Computed values

formula	system	functional	remark	¹⁷O quadrupolar coupling constant C_Q [MHz]
amorphous InGaZnO4 generated with a cooling rate of 270 K/ps	O atom (bonded to 1 In, 1 Ga and 1 Zn; 3.46 Å from the defect) at an O vacancy holding one H (charge +1; as H on metal; the missing O was bonded to 2 In and 1 Zn; nearest metals Zn at 1.9 Å, In at 2.1 Å, In at 2.3 Å, Ga at 3.2 Å and Ga at 3.3 Å)	LAK on r2SCAN geometries	such values missed their lab check; a learned potential made the glass	4.19